[SCAN] YNbO4 in P2/c (remark: doubtful: it includes the strain energy of another functional's geometry): formation energy from the elements = -3.6 eV per atom
[PBEsol] BiSb3Se3Te3, neutral Se-on-Sb antisite (next to 3 Se) in a sheet, 20-atom cell, from the pure elements: formation energy = 1.1 eV